Compound; Space group; Theory; Density of states at the Fermi energy [per eV per atom]
tetragonal CrFe2Ru; P4/mmm; r²SCAN; 0.96